Simulation summary

[DFT (r2SCAN)] orthorhombic Sr2BN2F [Pnma]: rms displacement along one axis (B, 0 K) = 5.9 pm, rms displacement along one axis (B, 300 K) = 9.1 pm, rms displacement along one axis (N, 0 K) = 6.5 pm, rms displacement along one axis (N, 300 K) = 11.0 pm, rms displacement along one axis (F, 0 K) = 6.4 pm, rms displacement along one axis (F, 300 K) = 10.7 pm
[DFT (r2SCAN)] monoclinic Mg3ZnO4 [Cm]: rms displacement along one axis (O, 0 K) = 5.4 pm, rms displacement along one axis (O, 300 K) = 7.8 pm, rms displacement along one axis (Mg, 0 K) = 4.9 pm, rms displacement along one axis (Mg, 300 K) = 7.7 pm, rms displacement along one axis (Zn, 0 K) = 4.2 pm, rms displacement along one axis (Zn, 300 K) = 8.1 pm
[DFT (r2SCAN)] rhombohedral Lu6WO12 [R-3]: rms displacement along one axis (O, 0 K) = 5.5 pm, rms displacement along one axis (O, 300 K) = 8.0 pm, rms displacement along one axis (Lu, 0 K) = 3.0 pm, rms displacement along one axis (Lu, 300 K) = 6.8 pm, rms displacement along one axis (W, 0 K) = 2.6 pm, rms displacement along one axis (W, 300 K) = 5.6 pm
[DFT (r2SCAN)] tetragonal MgHgSi2P4 [I-4]: rms displacement along one axis (Mg, 0 K) = 6.0 pm, rms displacement along one axis (Mg, 300 K) = 10.6 pm, rms displacement along one axis (Si, 0 K) = 4.8 pm, rms displacement along one axis (Si, 300 K) = 8.1 pm, rms displacement along one axis (P, 0 K) = 4.9 pm, rms displacement along one axis (P, 300 K) = 8.6 pm